Q: What does r2SCAN meta-GGA give for cubic intermetallic Sc2ZrRu (Fm-3m)?
A: The largest atom-resolved magnetic moment is 0.77 μ_B, the magnetisation μ_0M is 0.27 T, the modulus of the electron spin polarization P(E_F) is 54 % and the energetic preference for ferromagnetism over the lowest-lying alternative ordering is 67 meV per magnetic atom.

Q: What does derived from the RPA on formation and cohesion (on r2SCAN's orbitals) give for ScAlO3 perovskite (Pnma)?
A: The formation energy per oxygen atom in the random phase approximation is -6.04 eV.